DFT results

Compound; Space group; Theory; Colour CIELAB (L*); Colour CIELAB (a*); Colour CIELAB (b*); Colour CIELAB (C*)
Ca3Rh2Ga4; C2/m, monoclinic; r2SCAN; 77; -1; 2; 3
MoRu5; Cm, monoclinic; r2SCAN; 86; 0.00; 0.00; 1
SrMg2PtAu; I4mm, tetragonal; r2SCAN; 85; -4; 15; 16
Hf6P2N; C2/m, monoclinic; r2SCAN; 76; -1; 0.00; 1
TaIr; P21/m; r2SCAN; 77; 0.00; 0.00; 1
Sc2HfRu3; P-3m1; r2SCAN; 73; -5; 3; 6
Zr2Pd3Cu2; C2/m, monoclinic; r2SCAN; 75; 3; -1; 3
SrMg; Pm-3m, cubic; r2SCAN; 82; -7; 2; 7
Cu2BeGeSe4; I-42m, tetragonal; r2SCAN; 59; -3; 3; 4
BaCu4Ge2; Cmmm, orthorhombic; r2SCAN; 77; -5; 3; 6
MgZrZn2; P4/mmm, tetragonal; r2SCAN; 75; 2; -4; 5
SrCaN; R3m, rhombohedral; r²SCAN+rVV10; 53; 3; -5; 6